ωB97X-D3(BJ) run on activated complex in the gas-phase abstraction reaction of SiHCl₃ with atomic oxygen that yields SiCl₃ and OH, triplet channel finished: unsigned imaginary frequency ν_i = 770 cm-1, net charge of the first reactant fragment from Hirshfeld population analysis = 0.09 e, spin density summed over the first reactant's atoms = 0.39
ωB97X-D3(BJ) run on the transition state of the gas-phase reaction MoOF4 + SiH3NHSiH3 → Mo(N(SiH3)2)(OH)F4, singlet path; second reactant: a molecular model of an imide bridge; surface modeled: silicon nitride finished: unsigned imaginary frequency ν_i = 1129 cm-1, net charge of the first reactant fragment from Hirshfeld population analysis = 0.05 e
ωB97X-D3(BJ) run on gas-phase silylation TS for MoO₂Br₂ + Si₂H₆ → MoO₂(SiH₃)Br + SiH₃Br, on the S = 0 spin surface finished: unsigned imaginary frequency ν_i = 152 cm-1, net charge of the first reactant fragment from Hirshfeld population analysis = -0.21 e
ωB97X-D3(BJ) run on the transition state of the gas-phase reaction Si(OCH3)3(CH2CH2CH3) + cyclo[OSiH2OSiH2OSiH2] → Si(OCH3)2(CH2CH2CH3)(OSiH2OSiH2OSiH2OCH3), singlet path, step 1 of 2; second reactant: a molecular model of a siloxane ring of three Si; surface modeled: silica finished: unsigned imaginary frequency ν_i = 71 cm-1, r(O–Si) for the extra bond linking the two reactants = 2.01 Å, Mayer bond order of the additional O–Si bond between the two reactants = 0.42, net charge of the first reactant fragment from Hirshfeld population analysis = 0.18 e
ωB97X-D3(BJ) run on transition state of the gas-phase ligand exchange TiCpCl3 + Al(CH3)3 → Ti(CH3)CpCl2 + Al(CH3)2Cl, step 2 of the 2-step singlet mechanism finished: unsigned imaginary frequency ν_i = 80 cm-1, net charge of the first reactant fragment from Hirshfeld population analysis = -0.04 e
ωB97X-D3(BJ) run on first-order saddle point on the gas-phase protolysis pathway from NbBr₅ + HI to NbBr₄I + HBr, on the S = 0 spin surface finished: unsigned imaginary frequency ν_i = 546 cm-1, net charge of the first reactant fragment from Hirshfeld population analysis = -0.01 e
ωB97X-D3(BJ) run on transition state of the gas-phase reaction Hf(CH3O)3Cp + Si(NH2)4 → Hf(NHSi(NH2)3)(CH3O)2Cp + CH3OH, singlet path; second reactant: a molecular model of an amino group; surface modeled: silicon nitride (remark: another of the model's groups binds in the highest saddle, which may lie too low) finished: unsigned imaginary frequency ν_i = 857 cm-1, r(Hf–N) for the extra bond linking the two reactants = 2.40 Å, Mayer bond order of the additional Hf–N bond between the two reactants = 0.42, net charge of the first reactant fragment from Hirshfeld population analysis = -0.10 e
ωB97X-D3(BJ) run on transition state of the gas-phase ligand exchange Pt(CH3)2(cod) + Si2H6 → PtH(CH3)(cod) + CH3SiH2SiH3, singlet path, step 1 of 2; cod: 1,5-cyclooctadiene finished: unsigned imaginary frequency ν_i = 92 cm-1, r(Pt–Si) for the extra bond linking the two reactants = 2.70 Å, Mayer bond order of the additional Pt–Si bond between the two reactants = 0.29, net charge of the first reactant fragment from Hirshfeld population analysis = 0.08 e
ωB97X-D3(BJ) run on gas-phase silylation TS for WBr₅ + SiH₄ → W(SiH₃)Br₄ + HBr, doublet pathway (remark: a structure keeps a stray imaginary mode) finished: unsigned imaginary frequency ν_i = 364 cm-1, net charge of the first reactant fragment from Hirshfeld population analysis = -0.02 e, spin density summed over the first reactant's atoms = 1.03
ωB97X-D3(BJ) run on gas-phase TS connecting the reactants CH₃CH₂SH and cyclo[NHSiH₂NHSiH₂] with the product CH₃CH₂SSiH₂NHSiH₂NH₂, singlet path; second reactant: a molecular model of a silazane ring of two Si; surface modeled: silicon nitride finished: unsigned imaginary frequency ν_i = 1302 cm-1, net charge of the first reactant fragment from Hirshfeld population analysis = 0.04 e
ωB97X-D3(BJ) run on transition structure for the gas-phase insertion reaction between Ti(CH₃)Cl₃ and SiH₂ to give Ti(SiH₂Cl)(CH₃)Cl₂, step 2 of the 2-step singlet mechanism finished: unsigned imaginary frequency ν_i = 73 cm-1, net charge of the first reactant fragment from Hirshfeld population analysis = -0.10 e
ωB97X-D3(BJ) run on gas-phase silylation TS for NbF₅ + SiH₄ → Nb(SiH₃)F₄ + HF, on the S = 0 spin surface finished: unsigned imaginary frequency ν_i = 513 cm-1, d(Nb–H) of the shorter extra bond linking the two reactants = 2.12 Å, MBO(Nb–H) for the shorter additional inter-reactant bond = 0.13, d(Nb–H) of the longer extra bond linking the two reactants = 2.37 Å, Nb-H Mayer bond index for the longer of the additional bonds between the reactant fragments = 0.17, net charge of the first reactant fragment from Hirshfeld population analysis = -0.11 e
ωB97X-D3(BJ) run on transition state of the gas-phase abstraction reaction between WF₆ and SiCl₃ to give WF₅ and SiCl₃F, doublet pathway finished: unsigned imaginary frequency ν_i = 478 cm-1, r(W–Si) for the extra bond linking the two reactants = 3.66 Å, Mayer bond order of the additional W–Si bond between the two reactants = 0.20, net charge of the first reactant fragment from Hirshfeld population analysis = -0.13 e, spin density summed over the first reactant's atoms = 0.38
ωB97X-D3(BJ) run on gas-phase TS connecting the reactants Si(CH₃)₃(OCH₃) and SiH₃OH with the products Si(CH₃)₃(OSiH₃) and CH₃OH, singlet path; second reactant: a molecular model of a lone silanol, in its smallest model; surface modeled: silica finished: unsigned imaginary frequency ν_i = 317 cm-1, net charge of the first reactant fragment from Hirshfeld population analysis = 0.15 e
ωB97X-D3(BJ) run on transition state of the gas-phase reaction Ru(C2H5)Cp(CO)2 + SiCl(OSiH3)3 → RuCpCl(CO)2 + Si(OSiH3)3(CH2CH3), singlet path, step 1 of 2; second reactant: a molecular model of a chloride; surface modeled: silica finished: unsigned imaginary frequency ν_i = 254 cm-1, r(H–Si) for the extra bond linking the two reactants = 1.88 Å, Mayer bond order of the additional H–Si bond between the two reactants = 0.21, net charge of the first reactant fragment from Hirshfeld population analysis = 0.34 e
ωB97X-D3(BJ) run on TS of the addition channel leading to MoO(SiH₃)(OH)Br₂ in the gas-phase reaction of MoO₂Br₂ with SiH₄, on the S = 0 spin surface finished: unsigned imaginary frequency ν_i = 1491 cm-1, r(Mo–H) for the extra bond linking the two reactants = 1.84 Å, Mayer bond order of the additional Mo–H bond between the two reactants = 0.25, net charge of the first reactant fragment from Hirshfeld population analysis = -0.12 e
ωB97X-D3(BJ) run on transition state of the gas-phase protolysis Rh(C2H4)2(acac) + HCl → Rh(C2H4)2Cl + Hacac, singlet path; Hacac: acetylacetone (enol), acac: acetylacetonate finished: unsigned imaginary frequency ν_i = 590 cm-1, net charge of the first reactant fragment from Hirshfeld population analysis = 0.20 e
ωB97X-D3(BJ) run on the transition state of the gas-phase ligand exchange GaF3 + SiH2Cl2 → GaClF2 + SiH2ClF, singlet path finished: unsigned imaginary frequency ν_i = 169 cm-1, net charge of the first reactant fragment from Hirshfeld population analysis = -0.09 e
ωB97X-D3(BJ) run on the transition state of the gas-phase reaction HfCpCl3 + Si(OH)3(Si(OH)3) → Hf(Si(OH)3)CpCl2 + SiCl(OH)3, singlet path; second reactant: a molecular model of an oxygen vacancy, which is an Si-Si bond; surface modeled: silica (remark: another of the model's groups binds in the highest saddle, which may lie too low) finished: unsigned imaginary frequency ν_i = 34 cm-1, d(Hf–O) of the shorter extra bond linking the two reactants = 2.20 Å, MBO(Hf–O) for the shorter additional inter-reactant bond = 0.44, d(Hf–O) of the longer extra bond linking the two reactants = 2.22 Å, Hf-O Mayer bond index for the longer of the additional bonds between the reactant fragments = 0.45, net charge of the first reactant fragment from Hirshfeld population analysis = -0.01 e
ωB97X-D3(BJ) run on transition state of the gas-phase oxidative addition MoCp2 + H2O → MoHCp2(OH), on the S = 0 spin surface finished: unsigned imaginary frequency ν_i = 1333 cm-1, net charge of the first reactant fragment from Hirshfeld population analysis = 0.16 e
ωB97X-D3(BJ) run on transition state for the gas-phase ligand-exchange reaction BCl₃ + BH₃ → BHCl₂ + BH₂Cl, step 1 of the 2-step singlet mechanism finished: unsigned imaginary frequency ν_i = 212 cm-1, net charge of the first reactant fragment from Hirshfeld population analysis = 0.15 e
ωB97X-D3(BJ) run on first-order saddle point on the gas-phase protolysis pathway from NbCl₅ + HI to NbCl₄I + HCl, on the S = 0 spin surface finished: unsigned imaginary frequency ν_i = 633 cm-1, net charge of the first reactant fragment from Hirshfeld population analysis = -0.03 e
ωB97X-D3(BJ) run on transition state of the gas-phase insertion Pt(CH3)2(cod) + SiCl2 → Pt(SiCl2CH3)(CH3)(cod), singlet path; cod: 1,5-cyclooctadiene finished: unsigned imaginary frequency ν_i = 128 cm-1, net charge of the first reactant fragment from Hirshfeld population analysis = 0.11 e
ωB97X-D3(BJ) run on the transition state of the gas-phase ligand exchange CrO2Cl2 + Al(CH3)3 → CrO2(CH3)Cl + Al(CH3)2Cl, singlet path finished: unsigned imaginary frequency ν_i = 112 cm-1, r(O–Al) for the extra bond linking the two reactants = 2.00 Å, Mayer bond order of the additional O–Al bond between the two reactants = 0.40, net charge of the first reactant fragment from Hirshfeld population analysis = 0.10 e
ωB97X-D3(BJ) run on transition state of the gas-phase reaction CoCp(CO) + Si(OH)2(OSiH3)2 → CoH(OSi(OH)(OSiH3)2)Cp(CO), triplet path; second reactant: a molecular model of a geminal silanol; surface modeled: silica finished: unsigned imaginary frequency ν_i = 802 cm-1, net charge of the first reactant fragment from Hirshfeld population analysis = 0.25 e, spin density summed over the first reactant's atoms = 2.01
ωB97X-D3(BJ) run on the transition state of the gas-phase silylation TaCl5 + SiHCl3 → Ta(SiCl3)Cl4 + HCl, singlet path finished: unsigned imaginary frequency ν_i = 215 cm-1, r(Ta–Cl) for the extra bond linking the two reactants = 2.97 Å, Mayer bond order of the additional Ta–Cl bond between the two reactants = 0.23, net charge of the first reactant fragment from Hirshfeld population analysis = -0.05 e
ωB97X-D3(BJ) run on transition state for the gas-phase ligand-exchange reaction Rh(CH₂CHCH₂)(CO)₂ + Si₂H₆ → RhH(CO)₂ + CH₂CHCH₂SiH₂SiH₃, step 1 of the 2-step singlet mechanism finished: unsigned imaginary frequency ν_i = 44 cm-1, r(Rh–Si) for the extra bond linking the two reactants = 2.53 Å, Mayer bond order of the additional Rh–Si bond between the two reactants = 0.47, net charge of the first reactant fragment from Hirshfeld population analysis = 0.14 e
ωB97X-D3(BJ) run on the transition state of the gas-phase protolysis Mo(CH2CHCH2)Cp(CO)2 + CH3OH → Mo(CH3O)Cp(CO)2 + CH3CHCH2, singlet path finished: unsigned imaginary frequency ν_i = 1230 cm-1, net charge of the first reactant fragment from Hirshfeld population analysis = 0.05 e
ωB97X-D3(BJ) run on the transition state of the gas-phase ligand exchange NbH3Cp2 + SiH3N(CH3)2 → NbH2(N(CH3)2)Cp2 + SiH4, singlet path finished: unsigned imaginary frequency ν_i = 284 cm-1, r(Nb–Si) for the extra bond linking the two reactants = 3.15 Å, Mayer bond order of the additional Nb–Si bond between the two reactants = 0.17, net charge of the first reactant fragment from Hirshfeld population analysis = 0.34 e
ωB97X-D3(BJ) run on TS of the addition channel leading to MoO(CH₃O)(OH)I₂ in the gas-phase reaction of MoO₂I₂ with CH₃OH, on the S = 0 spin surface finished: unsigned imaginary frequency ν_i = 1327 cm-1, net charge of the first reactant fragment from Hirshfeld population analysis = -0.01 e
ωB97X-D3(BJ) run on the transition state of the gas-phase insertion GeH4 + SiCl2 → GeH3SiHCl2, singlet path finished: unsigned imaginary frequency ν_i = 540 cm-1, net charge of the first reactant fragment from Hirshfeld population analysis = 0.15 e
ωB97X-D3(BJ) run on transition state of the gas-phase abstraction MoO2(acac)2 + H → MoO2(CH3C(O)CHC(CH2)O)(acac) + H2, doublet path; acac: acetylacetonate finished: unsigned imaginary frequency ν_i = 1463 cm-1, net charge of the first reactant fragment from Hirshfeld population analysis = -0.01 e, spin density summed over the first reactant's atoms = 0.56